Simulation summary

compound; space group; theory; net spin moment [μ_B/atom]
La3MoO6; P1; DFT-r2SCAN; 0.00
ScGe3As5; C2/m; r²SCAN+rVV10; 0.00
tricalcium diphosphide; P-3m1; DFT-r2SCAN; 0.00
Cs2LiYF6; Fm-3m; DFT-r2SCAN; 0.00